Calculated properties

When two-step (AB) thermal ALD of Mo on single-crystal Mo(110), A = Mo(C$_{6}$H$_{6}$)$_{2}$, B = O$_{2}$ (doses: 10 Pa for 2 s then 100 Pa for 10 s, with 5 s purges) is calculated with a mean-field microkinetic model on RPBE//rev-vdW-DF2 (worse than guessing on published processes) (remark: this model missed its lab check; the model has no sink for the precursor's carbon, so any that stays limits growth; saturation is unsure, as dense layers rebuild the surface; self-limited growth; the precursor alone deposits more if its residues can form a compound), the net Mo growth per cycle at 300 °C is 26 atoms/nm² and the net Mo growth per cycle at 400 °C is 28 atoms/nm².
We ran a mean-field microkinetic model on RPBE//rev-vdW-DF2 (worse than guessing on published processes) on the Mo$_{5}$Si$_{3}$ film grown by thermal ALD from sequential MoOCl$_{4}$ and SiH$_{2}$I$_{2}$ exposures, in that order, on Si-terminated Mo$_{5}$Si$_{3}$(110) (doses: 10 Pa for 2 s then 100 Pa for 10 s, with 5 s purges) (remark: this model missed its lab check; some by-products' volatility is assumed; saturation is unsure, as dense layers rebuild the surface; no growth of Mo5Si3; that may be false, as this functional puts deposition too far uphill) and found that its net Mo growth per cycle at 100 °C is 0.00 atoms/nm² and its net Si growth per cycle at 100 °C is 0.00 atoms/nm².
When thermal ALD of MoSi2 on Si-terminated tetragonal MoSi2(112) from Mo((CH3)3CN)2(N(CH3)2)2, then Si3H8 (doses: 10 Pa for 2 s then 100 Pa for 10 s, with 5 s purges) is calculated with a mean-field microkinetic model on optB88-vdW//rev-vdW-DF2 (worse than guessing on published processes) (remark: this model missed its lab check; growth from the precursor alone may be false; the model has no sink for the precursor's carbon, so any that stays limits growth; saturation is unsure, as dense layers rebuild the surface; no growth of MoSi2, with solid Si3N4 favoured; that may be false, as this functional puts deposition too far uphill), the net Mo growth per cycle at 400 °C is 0.00 atoms/nm² and the net Si growth per cycle at 400 °C is 0.00 atoms/nm².